With r2SCAN, we obtain for Al7P2As2Sb3 (space group R3m) a conduction-band effective mass of 0.36 m0.
Calculations on Na3PTe4 (space group Pmn21) with PBEsol yield a harmonic average of the effective mass of holes over crystal directions of 0.608 m0.
With rev-vdW-DF2, we obtain for Zr₄S₆SeTe (space group P3m1) a formation energy of -1.56 eV per atom.
Calculations on Ti₃Fe₄Ga intermetallic (space group P4/mmm) (+1.5% biaxial strain parallel to (001)) with r2SCAN yield an ε⊥ (normal to the (001) plane) of -0.828 %.